Compound & Case & Functional & Remark & Result \\
\hline
F-43m ZnSe containing 6.9×10²⁰ cm⁻³ of N_Se defects (3.12% of Se sites) & periodic dopants in charge state q = 0, undoped lattice parameters from r2SCAN, w/o SOC & HSE06 on r2SCAN geometries & not checked against measurements & Fermi level position below the valence band maximum of the undoped host at the same hole concentration with a jellium background 0.151 eV \\
ZnSe (F-43m) at 6.25% Na occupancy of the Zn site (1.4×10²¹ Na atoms per cm³) & periodic dopants in charge state q = 0, undoped lattice parameters from r2SCAN, w/o SOC & r2SCAN & not checked against measurements & E$_{V}$ − E$_{F}$ 0.186 eV; E$_{C}$ − E$_{F}$ 2.147 eV \\
GaP (F-43m) with Si on 1.56% of the P sites (3.9×10²⁰ cm⁻³) & periodic array of neutral dopants, at the undoped r2SCAN lattice, no spin-orbit coupling & TASK on r2SCAN geometries & not checked against measurements & E$_{V}$ − E$_{F}$ 0.135 eV; E$_{C}$ − E$_{F}$ 2.397 eV \\
Ge (Fd-3m) with Be on 3.12% of the Ge sites (1.4×10²¹ cm⁻³) & periodic array of neutral dopants, at the undoped r2SCAN lattice, no spin-orbit coupling, conduction band edge taken at L & TASK on r2SCAN geometries & not checked against measurements & E$_{V}$ − E$_{F}$ 0.802 eV; E$_{C}$ − E$_{F}$ 1.529 eV \\
Si3Ge (P-4m2) with B on 1.04% of the Si sites (3.8×10²⁰ cm⁻³) & ordered alloy, periodic array of neutral dopants, site beside 4 Si, at the undoped r2SCAN lattice, site symmetry -42m, no spin-orbit coupling & HSE06 on r2SCAN geometries & not checked against measurements; another form is close in energy, and other methods may prefer it & Fermi level position below the valence band maximum of the undoped host at the same hole concentration with a jellium background 0.186 eV \\
BP (F-43m) at 3.12% Si occupancy of the P site (1.3×10²¹ Si atoms per cm³) & periodic dopants in charge state q = 0, undoped lattice parameters from r2SCAN, w/o SOC & LAK on r2SCAN geometries & not checked against measurements & energy of the VBM above the Fermi level for the undoped host at the same hole concentration, assuming rigid bands 0.360 eV; rigid-band density of states at the Fermi level of the undoped host at the same hole concentration 5.9e+21 per eV per cm³ \\
P-4m2 Si$_{3}$Ge with 1.9×10²⁰ Ga atoms/cm³ occupying 1.56% of the Ge positions & ordered alloy, neutral dopants in a periodic supercell, undoped r2SCAN lattice parameters, without SOC & LAK on r2SCAN geometries & not checked against measurements & Fermi level position below the valence band maximum of the undoped host at the same hole concentration with a jellium background 0.120 eV \\
F-43m AlSb containing 5.4×10²⁰ cm⁻³ of Cd_Al defects (3.12% of Al sites) & periodic impurity array (q = 0), undoped r2SCAN+rVV10 latt. params., w/o SOC & LAK on r2SCAN geometries & not checked against measurements & energy of the VBM above the Fermi level for the undoped host at the same hole concentration, assuming rigid bands 0.180 eV; rigid-band density of states at the Fermi level of the undoped host at the same hole concentration 4.5e+21 per eV per cm³ \\
BAs (F-43m) at 6.25% Ge occupancy of the As site (2.3×10²¹ Ge atoms per cm³) & periodic dopants in charge state q = 0, undoped lattice parameters from r2SCAN, w/o SOC & TASK on r2SCAN geometries & not checked against measurements; the Fermi level is uncertain & E$_{V}$ − E$_{F}$ 0.625 eV; E$_{C}$ − E$_{F}$ 2.097 eV \\
BP (F-43m) at 3.12% C occupancy of the P site (1.3×10²¹ C atoms per cm³) & periodic dopants in charge state q = 0, undoped lattice parameters from r2SCAN, w/o SOC & r2SCAN & not checked against measurements & Fermi level position below the valence band maximum of the undoped host at the same hole concentration with a jellium background 0.357 eV \\
Ge (Fd-3m) with Cd on 1.56% of the Ge sites (6.8×10²⁰ cm⁻³) & periodic array of neutral dopants, at the undoped r2SCAN lattice, no spin-orbit coupling, conduction band edge taken at L & r2SCAN & not checked against measurements & Fermi level position below the valence band maximum of the undoped host at the same hole concentration with a jellium background 0.491 eV \\
P-4m2 InAlP$_{2}$ with 3.4×10²⁰ Cd atoms/cm³ occupying 3.12% of the Al positions & ordered alloy, neutral dopants in a periodic supercell, undoped r2SCAN lattice parameters, without SOC & LAK on r2SCAN geometries & not checked against measurements & energy of the VBM above the Fermi level for the undoped host at the same hole concentration, assuming rigid bands 0.142 eV; rigid-band density of states at the Fermi level of the undoped host at the same hole concentration 4.5e+21 per eV per cm³ \\